Simulation summary

Task: estimate the a collision-limit estimate on PBE0-D3(BJ) result for the gas-phase reaction BiCl2(NHtBu) → BiCl2 + NHtBu (remark: not checked against measurements).
Answer: log10 of the upper limit to the high-pressure-limit rate constant (s⁻¹) at 200 °C -3.6, log10 of the upper limit to the high-pressure-limit rate constant (s⁻¹) at 300 °C 0.5 and log10 of the upper limit to the high-pressure-limit rate constant (s⁻¹) at 400 °C 3.4

Task: estimate the harmonic transition-state theory on RPBE//rev-vdW-DF2 result for the reaction Ru(C2H5)Cp(CO)2* → Ru(CH3CH)Cp(CO)2* + H* on Ru(0001).
Answer: base-10 logarithm of the forward reaction rate constant in s⁻¹ at 200 °C 9.7, base-10 logarithm of the forward reaction rate constant in s⁻¹ at 300 °C 10.3, base-10 logarithm of the forward reaction rate constant in s⁻¹ at 400 °C 10.7, log10 of the reverse reaction rate per site in s⁻¹ at unit coverages and 300 °C 6.2 and log10 of the reactive sticking probability at 300 °C -6.4

Task: estimate the LAK on r2SCAN geometries result for an O atom (bonded to 3 Zn at 1.90 to 1.95 Å) in amorphous mixed oxide of indium, gallium and zinc in the atomic proportions 2:1:2 (quenched sample no. 3, free of defects) (remark: such values missed their lab check; a learned potential made the glass; the sign means little, as η is near 1).
Answer: ¹⁷O quadrupolar coupling constant C_Q 3.43 MHz

Task: estimate the r²SCAN result for an O atom (bonded to 2 Ga and 1 Zn; to 2 Ga and 2 Zn without the defect; 2.44 Å from the defect) at an O vacancy holding one H (charge -1; as H on metal; the missing O was bonded to 1 In, 1 Ga and 2 Zn; nearest metals Zn at 1.6 Å, In at 2.0 Å, In at 2.2 Å, Zn at 2.3 Å and Ga at 3.0 Å) in amorphous In-Ga-Zn oxide (In:Ga:Zn = 4:2:3) (remark: not checked against measurements; a learned potential made the glass; it may ionize in a larger cell; metals trap two of the electrons, and in HSE06 such forms are almost never as stable as charge +1; without the cell's charged background, about 0.2 eV higher per unit of positive charge; with the core hole its sign may differ).
Answer: initial-state ΔBE(O 1s) vs. the O mean in the defect-free film 0.23 eV and change in the atom's initial-state O 1s binding energy on introducing the defect -0.56 eV

Q: What does DFT-LDA give for tetragonal (P42/nmc) ZrO$_2$:Be with Be at a cation-site fraction of 9.38% and compensating V_O at an O-site fraction of 4.69% (zero stress, one Zr$_{29}$Be$_3$O$_{61}$ special quasirandom structure (SQS)) (remark: not checked against measurements; the tetragonal cell is distorted, and is tetragonal only on average)?
A: The average high-frequency dielectric constant ε$_∞$ is 5.21.

Task: estimate the r2SCAN+rVV10 result for the reaction Si-C + NH3 → Si-NH2 + H-C of one molecule with one Si-C bond in amorphous hydrogenated silicon carbide (a-SiC:H) containing 42 at.% hydrogen (Si$_{40}$C$_{44}$H$_{60}$ model) (at one 1.91 Å bond picked for a low transition state and for a low product, with the attacked Si bonded to 1 H and 3 C, and the leaving C to 1 H and 3 Si at angles of 101°, 103° and 131° to the bond) (remark: barely checked against measurements; the glass is a bond-switching model; probably about 0.2 eV too low, to judge by coupled cluster on molecules).
Answer: saddle-point energy (isolated molecule + pristine glass taken as zero) 0.99 eV and reaction barrier measured from the molecule's most stable state beside the bond 0.97 eV

Q: What does RPBE on r2SCAN geometries give for the Ni$_{\mathrm{Si}}$ defect in CoSi$_2$ (cobalt silicide) (Fm-3m) (remark: not checked against measurements)?
A: The E$_{sol}$(Ni), μ_Ni = E$_{bulk}$(Ni), μ_Si = E$_{bulk}$(Si) is 0.98 eV.

Task: estimate the ωB97M-V//ωB97X-D3(BJ) result for gaseous RuS3 (name: ruthenium trisulfide) (remark: not checked against measurements; unsure, as CCSD(T) disagrees; the double hybrid and the other functionals disagree).
Answer: anion vertical detachment energy 3.19 eV